Simulation summary

Task: estimate the DFT-PBEsol result for tetragonal ZrHfSr2O6 [P4/mcc].
Answer: formation energy -3.39 eV atom⁻¹

Task: estimate the DFT-PBE result for trigonal Ta2HfSi3C6 [P3m1].
Answer: mass density 7.598 g/cm³, mean NN distance 1.968 Å, cell parameter a 3.273 Å, lattice constant c 16.41 Å and average nearest-neighbor distance at the 4-coordinate Hf site 2.124 Å

Task: estimate the DFT-PBE result for LiBeP [P4/nmm] (+1% biaxial strain in the (001) plane).
Answer: lowest ω_opt(Γ) (< 0 if imaginary) 189.3 cm-1, relative permittivity εr (electronic contribution, averaged over directions) 8.278 and static refractive index n(0) averaged over directions 2.877

Q: What does DFT-PBEsol give for La2Ni2GaAs [Imm2] (+1% biaxial strain in the (001) plane)?
A: The cell parameter a is 4.129 Å, the unit-cell edge length b is 4.163 Å, the lattice constant c is 14.33 Å, the mass density is 7.279 g/cm³, the mean NN distance is 2.624 Å and the shortest Ga nearest-neighbour distance is 2.401 Å.

Task: estimate the DFT-PBEsol result for Ag3PbP7 [P21/m].
Answer: volume per atom 20.1 Å^3/atom

Q: What does DFT-r2SCAN give for LaHfNO2 [Pmma] (at 9 GPa)?
A: The effective mass of electrons is 0.53 m0.

Q: What does DFT-PBE give for RbLaTiNbO6 [F-43m] (remark: doubtful: it includes the strain energy of another functional's geometry)?
A: The formation energy is -2.83 eV atom⁻¹.

Q: What does MACE-MPA-0 (machine-learned potential) give for TaCr5N6 [C2/m]?
A: The formation energy is -0.56 eV atom⁻¹.

Q: What does MACE-MPA-0 (machine-learned potential) give for Nb4MnC2S4 [P2/m] (+1% uniaxial strain along [100])?
A: The total energy per atom referenced to zero strain is 0.885 meV atom⁻¹ and the stress along the uniaxial loading direction (positive for tension) is 1.878 GPa.

Task: estimate the PBE+U result for monoclinic Gd2AsP5 [C2/m].
Answer: largest local magnetic moment (spin contribution) 6.910 Bohr magnetons

Task: estimate the DFT-PBEsol result for orthorhombic CoCrBr4 [Cmmm] (pressurized to 2 GPa) (remark: doubtful).
Answer: near-Fermi-level density of states (DOS, window half-width ≈ 0.2 eV) 0.762 states/eV per atom

Q: What does MACE-MPA-0 (machine-learned potential) give for CoNi3B2 [C2]?
A: The lowest ω_opt(Γ) (< 0 if imaginary) is 123.4 cm-1.